* RhAl [Pm-3m], free-standing 0.57 nm diameter [110] nanowire, 8 atoms per repeat, as Al4Rh4: r²SCAN mean change in bond length after relaxation, relative to the as-cut structure -3.1 %, greatest width of the nanowire between atomic centres 4.5 Å
* W substituting for one Si atom in the outermost atomic layer of Si-terminated CoSi2(111), W displaced from the lattice site after relaxation: rev-vdW-DF2 (remark: this method missed its lab check on pure metals; the thin clean slab is slightly more stable with its upper planes slid) formation energy of substitutional W on the Si site (referenced to the elemental solids) 1.45 eV, segregation energy E_seg with respect to the same type of site at a depth of 6.1 Å (negative if this site is favoured) 0.62 eV
* fluorinated bixbyite In2O3(111), F areal density 3.4 × 10¹⁴ cm⁻², reaction In(acac)* + F* + Sn(acac)2(g) → In(acac)2* + SnF(acac)(g) at a top In atom (originally bonded to 3 O and 3 F), surface unit cell of 1.78 nm²: rev-vdW-DF2//r2SCAN+rVV10 (remark: not checked against measurements; a state may be metastable) energy change on ligand uptake 0.16 eV
* tetragonal P42/nmc HfO2 with Y and Nb substituting 12.5% and 12.5% of the cations, respectively, unstressed, disorder represented by a single Hf24Y4Nb4O64 quasirandom cell: HSE06 on r2SCAN+rVV10 geometries (remark: not checked against measurements) calculated energy band gap (counting any defect levels) 4.77 eV
* 4H-SiC [P63mc], S on C's site, 4H polytype, charge 0, on the C site with 4 Si at 1.88 to 1.90 Å, atom: Si with 3 C at 1.85 Å, 1 S at 2.49 Å and 3 Si at 2.51 to 2.53 Å, 2.5 Å from the defect: r2SCAN ΔSCF (remark: such values missed their lab check; the frozen core may make Si's shifts 10 to 20% too large) ΔEB(Si 2p) relative to the same site in the perfect lattice -1.07 eV, Si 2p core-level shift with respect to the site-averaged pristine bulk value -1.09 eV, initial-state Si 2p binding-energy shift with respect to the corresponding site in the pristine crystal -0.60 eV, screening contribution to the Si 2p binding-energy shift with respect to the corresponding site in the pristine crystal -0.47 eV
* polar orthorhombic (Pca21) Hf0.5Zr0.5O2 with Al on 6.25% of the cation sites and compensating vacancies on 1.56% of the O sites, uniform switching through the tetragonal structure, (001) film, ε_biax = -1%, one quasirandom Hf15Zr15Al2O63 cell: LDA (remark: not checked against measurements; the tetragonal structure is distorted) ferroelectric switching energy barrier 53.6 meV per formula unit, reaction energy of polarization switching, E_final − E_initial, without dopant rearrangement 41.8 meV per formula unit, ferroelectric polarization Ps along c, half of the total reversal 2P_s 50.5 μC cm⁻²
* gas-phase reaction Ta(vinyl)Cl4 → TaCl4 + vinyl: ωB97M(2)//PBE0-D3(BJ) (remark: not checked against measurements) ΔH_diss(298 K) of the bond 268.4 kJ/mol
* baddeleyite-type hafnium dioxide, interstitial N atom: G0W0@r2SCAN + r2SCAN relaxation energies (remark: a lower state may be missing; a charge may not be stable; the host's gap may be too narrow; not converged with the cell's size; not checked against measurements) ε(0/1-) − Ev 2.61 eV
* non-crystalline InGaZnO4 formed by cooling at 270 kelvin per picosecond, O atom (bonded to 1 In, 1 Ga and 1 Zn at 1.88 to 2.11 Å), quenched, defect-free, sample ID 7: LAK on r2SCAN geometries (remark: such values missed their lab check; a learned potential made the glass) oxygen-17 quadrupolar coupling C_Q 5.37 MHz
* gaseous Ta(NtBu)(NEtMe)3⁺, doublet, cation of: (tert-butylimido)tris(ethylmethylamido)tantalum (TBTEMT): ωB97X-D3(BJ) zero-point energy EZP 12.520 eV
* gas-phase dissociative ionization e⁻ + ZnEt(OtBu) → ZnEt⁺ + OtBu + 2 e⁻: ωB97M-V//ωB97X-D3(BJ) (remark: not checked against measurements) minimum energy thermochemically required for the reaction at 0 K 10.76 eV
* hydroxylated monoclinic ZrO2(-111), with 4.5 bridging OH per nm², surface O atom (bonded to H and Zr, and to Cl of the adsorbate; 0.8 Å above the adsorbate-free surface's top heavy atom) beside reacted ClF3 (split into ClF (on O) and 2 × F (on Zr)), coverage 0.75 per nm²: r2SCAN on r2SCAN+rVV10 geometries (remark: other products may be lower; less sure, as electrons probably drifted into a level that the hole pulls down) Bader charge on O in the core-hole state, including the charge of the hole -0.69 e
* clean (110) facet of W, tetrakis(ethylmethylamido)hafnium adsorbed on a full inhibitor layer of trimethoxy(propyl)silane (bound by Si(nPr)(OMe)3 → SiC5H13O2* + CH2O* + ½ H2; 2.0 per nm²), 1.48 nm² surface unit cell: optB88-vdW//r2SCAN+rVV10 (remark: not checked against measurements) energy change on adsorption of the intact molecule (negative if bound) -1.26 eV
* a-InGaO (In:Ga = 1:1), O atom (bonded to 2 In and 1 Ga at 1.83 to 2.12 Å) (the lower in coupling of 2 such), quenched, defect-free, sample ID 4: r2SCAN with semicore states (remark: such values missed their lab check; a learned potential made the glass) oxygen-17 quadrupolar coupling C_Q 3.27 MHz
* clean (110) facet of Mo, reaction [C4H9S]* + InMe3 → Me* + [C4H9S]InMe2* (InMe3 = trimethylindium) at a full inhibitor layer of butanethiol (bound by BuSH → C4H9S* + ½ H2; 5.9 per nm²), less one molecule per cell,, 1.54 nm² surface unit cell: optB88-vdW//r2SCAN+rVV10 (remark: not checked against measurements; from a constrained structure, not a true saddle) ΔE‡ relative to the separated reactants -0.34 eV
* excess Mo atom in non-crystalline La2O3, charge +6, Fermi level at the gap centre, ⟨lowest-energy site⟩ averaged over the simulation cells: DD-PBE0 on r2SCAN geometries (remark: not checked against measurements; a learned potential made the glass; the glass settled further in some cells; this method may prefer other sites) solution energy relative to a free Mo atom -5.75 eV
* tetragonal (P42/nmc) HfO2 with Sc on 6.25% of the cation sites, compensating vacancies on 1.56% of the O sites and uncompensated vacancies on 1.56% of the O sites, stress-free, one quasi-random Hf30Sc2O62 cell: r2SCAN+rVV10 (remark: the tetragonal cell is distorted, and is tetragonal only on average) crystallographic density 10.122 g/cm^3, effective IR-active phonon frequency 247 cm⁻¹
* gas-phase reaction IrCl(CO)3 → Ir(CO)3 + Cl: rev-vdW-DF2//PBE0-D3(BJ) (remark: not checked against measurements) molar reaction enthalpy at 298 K 375.1 kJ/mol
* N2 at an selenium site in freestanding monolayer 2H-WSe2: r2SCAN+rVV10 (remark: the same atoms are lower as another defect; a lower bound, as the guest's own compounds aren't counted; not checked against measurements) formation energy at q = 0 under tungsten-rich conditions with N2 gas as the nitrogen source 2.18 eV, formation energy at q = 0 under selenium-rich conditions with N2 gas as the nitrogen source 2.99 eV
* Si(001) with an overlayer of Si4O5N2, N atom (bonded to 2 Si at 1.63 Å with an angle of 116°; 0.0 Å from the defect's centre; 3.8 Å into the amorphous Si4O5N2 from the interface) at an N dangling bond (backed by two Si) (charge -1; 3.8 Å into the amorphous Si4O5N2 from the interface) in a stack: r2SCAN ΔSCF on HSE06 geometries (remark: atoms' shifts narrowly missed their lab check; one small model of the interface) N 1s BE shift vs. the same atom without the defect -3.47 eV
* hydrogenated amorphous silicon carbon nitride (SiCN:H) with 39 at.% H (model composition Si36N22C28H54), reaction Si-N + HCl → Si-Cl + H-N of one molecule with one Si-N bond, at one 1.77 Å bond picked for a low transition state, with the attacked Si bonded to 1 H, 1 N and 2 C, and the leaving N to 1 H and 2 Si at angles of 114° and 121° to the bond: rev-vdW-DF2 on r2SCAN+rVV10 geometries (remark: the same calculation in r2SCAN+rVV10 missed its lab check on reaction energies; the glass is a bond-switching model) overall reaction energy from the free gas molecule and guest-free glass to the product (negative if downhill) -1.50 eV
* an O vacancy with added 2 F near the interface of amorphous HfO2 on amorphous InGa3Zn2O8, 2.0 Å into the amorphous HfO2 from interface 1: HSE06 (remark: one site in one model; a metastable level; this method missed its lab check) E(+1/0) − EV, with EV of amorphous InGa3Zn2O8 1.44 eV
* amorphous Ga-Zn oxide (Ga:Zn = 2:1), Ga atom (bonded to 4 O at 1.82 to 1.85 Å), defect-free, quenched sample 2: r2SCAN with semicore states (remark: such values missed their lab check; a learned potential made the glass) C_Q (e²qQ/h) of ⁷¹Ga 19.1 MHz
* gas-phase reaction SiCl3(NEtMe) → SiCl3(NHMe) + C2H4: r2SCAN-D4//PBE0-D3(BJ) (remark: not checked against measurements) enthalpy change of the reaction at 298 K 80.4 kJ/mol
* wurtzite AlN [P63mc], Ti on Al's site, charge +1, atom: Al with 4 N at 1.88 to 1.92 Å, 3.1 Å from the defect: PBEsol ΔSCF on r2SCAN geometries (remark: such values missed their lab check, which had only other elements) ΔBE(Al 2p) vs. defect-free bulk 0.55 eV
* orthorhombic titanium disilicide [#70], Zn diffusion via vacancies, substituting for Si, as a complex with a vacant Si site, axes ordered a < b < c: optB86b-vdW on r2SCAN geometries (remark: the same calculation in r2SCAN missed its lab check) activation energy of diffusion at a fixed vacancy concentration 0.63 eV
* dissociation of gas-phase AlBr⁺ into Al⁺ and Br: ωB97M-V//ωB97X-D3(BJ) (remark: not checked against measurements) ΔE of dissociation at 0 K 1.09 eV
* gas-phase reaction AlCpI2 → AlI2 + Cp: r2SCAN+rVV10//PBE0-D3(BJ) (remark: not checked against measurements) molar reaction enthalpy at 298 K 303.9 kJ/mol
* Ta (bcc) Sigma 19 (532)/[-111] symmetric tilt boundary: RPBE (remark: the same calculation in r2SCAN missed its lab check; may depend on the cell's size) excess energy of the grain boundary per unit area 0.943 J/m2
* Br-adsorbed Si(100) (θ = 1.7 Br/nm², clean starting surface: p(2×2), buckled dimers), reaction HBr(g) → Br(surface) + 1/2 H2(g), surface unit cell of 1.18 nm²: RPBE//r2SCAN+rVV10 (remark: r2SCAN+rVV10 missed its lab check on metals) integral reaction energy at this coverage, averaged from zero coverage -1.52 eV
* tetragonal (P42/nmc) HfO2 with Ca on 3.12% of the cation sites and compensating vacancies on 1.56% of the O sites, clamped to the polar phase's (111) plane at 0% biaxial strain, in its own lowest orientation, one quasi-random Hf31CaO63 cell: r2SCAN+rVV10 (remark: the tetragonal cell is distorted, and is tetragonal only on average) effective CN of Ca 6.5, average bond length of Ca 2.336 Å, effective CN of Hf 6.6, average bond length of Hf 2.132 Å, effective CN of O 3.4, average bond length of O 2.135 Å
* gaseous BiBr2: PBE0-D3(BJ) d_Bi-Br (central atom-ligand bond) 2.575 Å, intrinsic atomic orbital charge on the central Bi 0.62 e, atoms-in-molecules (AIM) charge of the central Bi atom 0.92 e